Calculated properties

the aqueous cleavage of the Si-O bond of SiF3-OSiH3 (a cluster model of SiO2) by acid hydrolysis with H3O⁺ (2 further explicit waters, etchant at 1 mol/L, associative path) was studied in DLPNO-CCSD(T)/CBS//B3LYP-D4 plus ωB97M-V/SMD solvation (remark: this method missed its lab check; the vibrations don't confirm a saddle; probably too high, as the hydronium must stay beside the bond), where its ΔG$_{TS1}$ relative to the sum of the isolated reactants (Si–O bond making, T = 25 °C) equals 65.2 kJ/mol.
Within r²SCAN-D4/SMD//B3LYP-D4, the reaction in which H$_{2}$SO$_{5}$ oxidizes the Si-Si bond of the silicon model cluster Si(SiH$_{3}$)$_{2}$F-SiH$_{3}$ in water (microsolvated by 3 additional waters, 1 M etchant with its components preassociated, oxidation via a stepwise route) (remark: this method missed its lab check; the vibrations don't confirm a saddle) is found to have a G$_{rel}$ of the Si–O bond-forming, H-transfer transition state TS1 (25 °C, zero at separated reactants) of 85.0 kJ/mol.